{"compound": "iridium (Ir)", "space_group": "Fm-3m, cubic", "system": "brittle cleavage along a (111) sheet of Cr solutes occupying Ir lattice sites, 3.91 Cr atoms/nm² (1 per 4 primitive surface cells), charge-neutral supercell, cleaved between atomic layers 2.22 Å apart", "method": "r2SCAN+rVV10 on r2SCAN geometries", "remark": "the same calculation in r2SCAN missed its lab check; r2SCAN probably overstates the clean faces' magnetism", "change in relaxed cleavage energy per chromium atom (energy of segregation from the crystal to the cleaved surface, negative means embrittlement) [eV]": 0.23, "relative change in relaxed W_sep vs. the pure crystal [%]": 2.4}